Simulation summary

tetragonal V3O4 (vanadium oxide) (space group I4_1md, no. 109), transition: Néel by HSE06 fit to orders, Monte Carlo -> Néel temperature from HSE06 energy mapping 366 K
tetragonal CaCrSb (calcium chromium antimonide) (space group P4/nmm, no. 129), couplings: orders-hse06, transition: Néel, kelvin: 300 by HSE06 fit to orders, Monte Carlo (remark: classical, and 658 K with the quantum factor) -> Néel temperature from HSE06 energy mapping 467 K
trigonal SrFe4O7 (strontium iron oxide) (space group P-31c, no. 163), couplings: orders-hse06, transition: Néel, kelvin: 300 by HSE06 fit to orders, Monte Carlo (remark: classical, and 1040 K with the quantum factor) -> Néel temperature from HSE06 energy mapping 745 K
orthorhombic LiNi5CoO8 (lithium nickel cobalt oxide) (space group Immm, no. 71), transition: Néel by HSE06 fit to orders, Monte Carlo -> Néel temperature from HSE06 energy mapping 303 K
tetragonal Sr2ReO4 (strontium rhenium oxide) (space group I4/mmm, no. 139), transition: Néel by HSE06 fit to orders, Monte Carlo -> Néel temperature from HSE06 energy mapping 601 K
orthorhombic ordered Ba0.375Sr0.125Ca0.5ReO3 (space group Pmm2, no. 25), transition: Néel by HSE06 fit to orders, Monte Carlo -> Néel temperature from HSE06 energy mapping 1090 K
rhombohedral In3WO6 (indium tungsten oxide) (space group R-3, no. 148), transition: Néel by HSE06 fit to orders, Monte Carlo -> Néel temperature from HSE06 energy mapping 399 K
tetragonal AgCuFeO2ClF (space group P4/nmm, no. 129), couplings: orders-hse06, transition: Néel, kelvin: 300 by HSE06 fit to orders, Monte Carlo (remark: classical, and 407 K with the quantum factor) -> Néel temperature from HSE06 energy mapping 192 K